Calculated properties

crystal; space group; method; result
orthorhombic PdPt5Sb2; Pbam; r2SCAN; "unscreened Drude plasma frequency ħω_p 3.70 eV; smallest eigenvalue of the unscreened plasma frequency tensor 3.48 eV; lowest plasmon energy 14.38 eV; total solar absorptance of an opaque surface 41 %; visible light transmittance of a 10 nm film 14 %; width of the photon-energy range with hyperbolic dispersion 0.00 eV"
orthorhombic Ca3Au9Zn2; Immm; r2SCAN; "ε″ (interband, 0.5 eV) 45; ε″ (interband, 0.75 eV) 42; ε″ (interband, 1 eV) 42; ε″ (interband, 1.25 eV) 33; ε″ (interband, 1.5 eV) 22; ε″ (interband, 2 eV) 13"
Na2Pt3In; R-3m; r2SCAN; "dip position in the reflection spectrum 440 nm; R_min at the reflectivity dip 53 %"
cubic YMgPtAu; F-43m; r2SCAN; ΔHf -0.92 eV per atom